First-principles data

Calculations on the Ir(MeCp)(COD)/H2O process for thermal ALD of Ir on Ir(211) (doses: 10 Pa for 2 s then 100 Pa for 10 s, with 5 s purges, cod: 1,5-cyclooctadiene) with a mean-field microkinetic model on r2SCAN+rVV10//rev-vdW-DF2 (worse than guessing on published processes) (remark: this model missed its lab check; every site acts as a step edge in the model; the precursor already loosens a ligand as it lands; the model has no sink for the precursor's carbon, so any that stays limits growth; no sign that the precursor is stable; near this end, the cycles swing, perhaps falsely, and their mean is taken) yield a highest temperature of the ALD window, scanned from 50 to 400 °C of 400 °C. Calculations on Ruddlesden-Popper Ca2TiO4 ((001) film at 0% biaxial strain, space group Pbca) with HSE06 on r2SCAN+rVV10 geometries (remark: not checked against measurements) yield a calculated E_gap of 4.02 eV. With detailed balance with unit sticking on optB88-vdW//rev-vdW-DF2, we obtain for the cyclic adsorbate cyclo[CHCHCHCHCHCHCHCH] on a Cu(111) slab (remark: the same calculation in rev-vdW-DF2 missed its lab check on binding energies) a log10 of the thermal desorption rate constant k_des in s⁻¹ at 200 °C of -0.2, a log10 of the thermal desorption rate constant k_des in s⁻¹ at 300 °C of 2.9 and a log10 of the thermal desorption rate constant k_des in s⁻¹ at 400 °C of 5.0. With scalar-relativistic CCSD(T), we obtain for an isolated pair of neutral Zn and Pt atoms (lowest electronic state found, classical scattering by the repulsive part of the potential, by centre-of-mass energy) (remark: not checked against measurements) a transport cross section at 100 eV of 4.54 Å². Calculations on the reaction WCl5 → WCl5* (between the inhibitors) at a full inhibitor layer of bis(dimethylamino)dimethylsilane (bound by SiMe2(NMe2)2 → SiC4H12N* + C2H6N*; 1.3 per nm²) on W(110) (clean surface) (1.48 nm² cell) with rev-vdW-DF2//r2SCAN+rVV10 (remark: not checked against measurements) yield an adsorbed-product state energy with respect to the isolated reactants of -3.26 eV. With scalar-relativistic LDA, we obtain for the Zn–In pair (neutral atoms, isolated) (lowest electronic state found, classical scattering by the repulsive part of the potential, by centre-of-mass energy) (remark: not checked against measurements) a transport cross section at 100 eV of 4.40 Å², a transport cross section at 300 eV of 2.83 Å², a transport cross section at 1000 eV of 1.53 Å² and a transport cross section at 3000 eV of 0.814 Å². Calculations on an In atom (neighbours O at 2.00, 2.07, 2.12, 2.15, 2.34 and 2.45 Å; nearest metal In at 2.96 Å; 5.21 Å from the defect) at an O vacancy (charge +1; the missing O was bonded to 2 In and 1 Ga; nearest metals Ga at 1.8 Å, In at 2.2 Å, In at 2.6 Å, In at 3.2 Å and In at 3.4 Å) in amorphous InGaO_x (In/Ga = 2/1) with LAK on r2SCAN geometries (remark: a learned potential made the glass; it may ionize in a larger cell; this form is never the stable one in HSE06) yield a s-orbital spin population in the atom's PAW sphere of 0.003 electrons, a p-electron spin moment of the atom within its PAW sphere of 0.002 electrons and a local d spin magnetization in the PAW sphere of 0.001 electrons. Calculations on thermal ALD of Mo on Mo(110) from Mo((CH3)3CN)2Cl2, then O3, then H2 (doses: 10 Pa for 2 s then 100 Pa for 10 s then 100 Pa for 10 s, with 5 s purges) with a mean-field microkinetic model on r2SCAN+rVV10//rev-vdW-DF2 (worse than guessing on published processes) (remark: this model missed its lab check; the model has no sink for the precursor's carbon, so any that stays limits growth; saturation is unsure, as dense layers rebuild the surface; no growth of Mo, with solid MoO2 favoured; that may be false, as this functional puts deposition too far uphill) yield a net growth per cycle (GPC) of Mo at 100 °C of 0.00 atoms/nm², a net growth per cycle (GPC) of Mo at 200 °C of 0.00 atoms/nm², a net growth per cycle (GPC) of Mo at 300 °C of 0.00 atoms/nm² and a net growth per cycle (GPC) of Mo at 400 °C of 0.00 atoms/nm². With rev-vdW-DF2, we obtain for the band of the Si-H stretch of SiH bonded to three Si (one mode per cell) at the reacting site before the step H* + H* → H2(g) (at neighbouring atoms of two dimers in one row (Si-H and Ge-H)) on 2×1 Si(001) surface (clean except at the reaction site) (2.4 nm² cell) a mean internuclear distance r of the bonds taking part in the stretch of 1.505 Å. Calculations on a pair made of an arsenic dopant on a silicon site and hydrogen at an interstitial site in low quartz (SiO2) (net spin 1 μB at charge -1 and 0 μB at charge -2, in a metastable form at charge -2) with DD-r2SCAN (remark: it has rearranged away from the named sites; one charge is never the lowest (negative U); the pair isn't bound at some charges; such values missed their lab check) yield a vertical optical transition energy for electron ionization at q = -2 of 2.38 eV and a photon energy of vertical emission on hole capture at charge -2, if radiative of 8.20 eV. With LC-ωPBE-D3(BJ)/SMD//B3LYP-D4 with no outer waters, we obtain for the reaction [Co(H2O)6]³⁺ + H3SiO4⁻ ⇌ [Co(H3SiO4)(H2O)5]²⁺ + H2O in aqueous solution (ligand, in any protonation state: silicate) (remark: the same calculation in ωB97M-V/SMD missed its lab check; the method's mean absolute error on like measurements is 8.8 log units) a log10 of the complex formation constant at 25 °C of 21.2. Calculations on a rhodium dopant on a gallium site in monoclinic InGaZnO4 (P2/m) (Ga and Zn ordered in rows, charge +1, spin 1/2, about Cs symmetry, nucleus: O with 1 Rh at 1.99 Å and 3 In at 2.22 to 2.28 Å, 1.99 Å from the atom with the most spin) with DFT-HSE06 yield a ¹⁷O A-tensor eigenvalue of smallest magnitude of -1.27 MHz, a ¹⁷O A-tensor eigenvalue of intermediate magnitude of 2.42 MHz, a ¹⁷O principal hyperfine coupling constant (largest in magnitude) of -5.16 MHz and a core spin-polarisation contribution to A_iso(¹⁷O) of -0.12 MHz. Calculations on a Zn atom (neighbours O at 1.95, 2.02, 2.02 and 2.11 Å; H at 1.69 Å; nearest metal Zn at 2.95 Å; 1.69 Å from the defect) at interstitial H (charge 0; as H on metal; nearest metals Zn at 1.7 Å, Zn at 1.7 Å, Zn at 2.4 Å, Zn at 2.7 Å and Zn at 2.8 Å) in amorphous In-Zn oxide (In:Zn = 1:5) with HSE06 on r2SCAN geometries (remark: a learned potential made the glass; the isotropic part lacks core polarization; this form is never the stable one in HSE06) yield a zinc-67 isotropic hyperfine constant of -47.5 MHz, a smallest-magnitude principal component of the zinc-67 hyperfine interaction of -28.7 MHz, an intermediate-magnitude principal value of the ⁶⁷Zn hyperfine tensor of -47.1 MHz and a largest-magnitude principal value of the ⁶⁷Zn hyperfine tensor of -66.8 MHz. With PBEsol on r2SCAN+rVV10 geometries, we obtain for a free-standing (110) slab of polar orthorhombic (Pca21) ZrO2 with 8 cation layers (polar axis c, with 3 HF taken up on each face per 37 Å² cell) (remark: not checked against measurements; sensitive to the arrangement of H) a magnitude of the vacuum-level offset between the two faces of 0.01 eV. Calculations on an O atom (bonded to 3 Si at 1.69 to 1.75 Å; 4.0 Å from the defect's centre; 0.4 Å into the amorphous SiO2 from the interface) at an O vacancy (charge +2; 2.7 Å into the amorphous SiO2 from the interface) in a stack of SiO2 on Si3N4 with PBEsol ΔSCF on HSE06 geometries (remark: atoms' shifts narrowly missed their lab check; one small model of the interface) yield an O 1s BE shift vs. the same atom without the defect of 3.12 eV, an O 1s core-level shift in the initial-state approximation, with respect to the same atom in the absence of the defect of 3.24 eV and a final-state contribution to the O 1s core-level shift relative to the same atom without the defect of -0.12 eV. Calculations on the 180° domain wall parallel to (21-30) in CuBr (wurtzite, P6_3mc) (an IDB* with a kink every 2½ cells, whose step moves those kinks) with r2SCAN+rVV10 (remark: this method missed its lab check) yield an expansion normal to the domain wall of -17 pm. With B2GP-PLYP-D3(BJ)//ωB97X-D3(BJ), we obtain for the gas-phase dissociative electron attachment e⁻ + AlHEt2 → AlEt2 + H⁻ (remark: not checked against measurements) a 0 K thermochemical limit for the reaction of 3.00 eV. With scalar-relativistic LDA, we obtain for the Mn–Ba pair (neutral atoms, isolated) (lowest electronic state found, relative to the separate atoms) (remark: not checked against measurements) an E_int at R = 2.2 Å of -0.919 eV, an E_int at R = 2.4 Å of -1.006 eV and an E_int at R = 2.6 Å of -0.948 eV. With BEEF-vdW on rescaled rev-vdW-DF2 geometries, we obtain for Rh(100) with one Rh atom 3.7 Å below the surface replaced by In (remark: the same calculation in rev-vdW-DF2 missed its lab check on pure metals) a reaction energy of In-for-Rh substitution by InH3 gas, with 3/2 H2(g) and solid Rh as by-products of -2.25 eV. Calculations on the coincidence interface of Si-terminated CoSi2(111) with Al-terminated α-Al2O3(0001) (matched at 7:4 surface cells, rotated by 19.1°, Al2O3 strained by 4.5% and 4.5%) with RPBE (remark: not checked against measurements; an idealized interface; the partner is strained, as a thick film wouldn't be) yield a cleavage work within the CoSi2 film or substrate, leaving its interfacial layer attached of 2.52 J/m². With B2GP-PLYP-D3(BJ)//ωB97X-D3(BJ), we obtain for the ZrH + Cl channel of gas-phase ZrHCl dissociation (remark: not checked against measurements; a ground state's spin is unsure) a BDE(0 K) of 5.31 eV. With PBEsol ΔSCF on r2SCAN geometries, we obtain for a gallium vacancy in beta-Ga2O3 (C2/m) (charge -3, on the Ga site with 4 O at 1.84 to 1.87 Å, atom: O with 3 Ga at 1.89 to 1.94 Å, 2.0 Å from the defect) (remark: such values missed their lab check) a ΔE_B(O 1s) relative to the same site in the perfect lattice of -2.07 eV and an O 1s BE shift referenced to the mean over O sites in the pristine host of -1.96 eV. With LAK, we obtain for RhZn (Pm-3m) (r2SCAN structure) an average Fermi velocity of 8.08 ×10⁵ m/s. Calculations on Co/Si-terminated CoSi2(110) with one Si atom 1.9 Å below the surface replaced by C with rev-vdW-DF2 (remark: this method missed its lab check on pure metals) yield an energy cost of replacing one silicon atom by carbon, relative to gaseous CH4 less 2 H2 and to solid silicon of 3.30 eV and a ΔE_seg (this site minus the equivalent site at 3.8 Å depth) of -0.41 eV.